{"compound": "amorphous InGaZnO4 of low density (4.75 g/cm³)", "system": "O atom (bonded to 1 In and 2 Ga; 2.53 Å from the defect) at an O vacancy (charge +2; the missing O was bonded to 2 Ga and 1 Zn; nearest metals Ga at 2.5 Å, Ga at 2.9 Å, Zn at 3.0 Å, Ga at 3.6 Å and In at 3.8 Å)", "method": "HSE06 on r2SCAN geometries", "remark": "such values missed their lab check; a learned potential made the glass", "C_Q(¹⁷O) [MHz]": 5.77}